According to PBEsol, C1 Ge2 Pb3 [Cm, No. 8] has an average volume per atom of 26.7 Å^3/atom.
According to PBEsol, PbBr2 [P42/mnm] (+1% biaxial strain in the (001) plane, other dimensions held) has a mean clamped-ion dielectric constant of 5.140 and a directionally averaged long-wavelength refractive index of 2.267. Experimentally, unstrained PbBr2 (Pnma) has a refractive index of 2.53 (white light).
At the CHGNet 0.3.0 (machine-learned potential) level, B2 MgSc shows a bulk modulus B of 32 GPa.
According to revTPSS, C1 Ge3 Ru4 [R3, No. 146] (+1.5% [0001] uniaxial strain) has an average volume per atom of 13.4 Å^3/atom.
According to PBE, Cd3 Mg3 S5 Se1 [P3m1, No. 156] (under +6.75% shear between [1-100] and [11-20]) has an E(ε) − E(0) of 6.168 meV atom⁻¹ and a shear stress of 1.158 GPa.
At the HSE06@PBE level, B2 Na4 O5 [C2/c, No. 15] ((100) biaxial strain, ε_∥ = +2%, ε_⊥ = 0) shows a calculated bandgap energy of 5.17 eV.
At the MACE-MPA-0 (machine-learned potential) level, O6 Te1 W1 [P4/mmm, No. 123] (remark: without LO-TO splitting) shows a maximum zone-center phonon frequency (no LO-TO splitting) of 798 cm⁻¹.
At the HSE06 level, a sheet of Cu2WS4 (+2% uniaxial strain in its plane, at right angles to a shortest lattice vector) shows a CBM depth below vacuum of 3.93 eV.
According to PBE, Ge1 Hf1 O4 [I4_1/a, No. 88] (+0.75% [110] uniaxial strain) has a length of lattice vector c of 10.62 Å, a volumetric mass density of 8.173 g cm⁻³, an average nearest-neighbor distance of 1.854 Å, a min. Hf–1NN distance of 2.139 Å, a distance from Hf to its farthest first-shell neighbor of 2.282 Å and a mean ε_trans of -0.249 %. Experiment gives unstrained Ge1 Hf1 O4 (scheelite, I41/a) c = 10.5 Å (X-ray diffraction).
At the HSE06@PBE level, Ga4 S2 Se1 Te1 [P3m1, No. 156] shows a calculated minimum direct energy gap of 1.006 eV.
According to GFN1-xTB (tight binding), Al7Ga2P3As6 [Cm] (-4.5% uniaxial strain along [100]) has an E(ε) − E(0) of 12.07 meV atom⁻¹ and an axial stress under uniaxial loading (tensile positive) of -3.819 GPa.
At the SevenNet-l3i5 (machine-learned potential) level, titanium molybdenum aluminum carbide (Ti3Mo3Al2C4) [P3m1, No. 156] shows a ΔE_f of -0.51 eV atom⁻¹.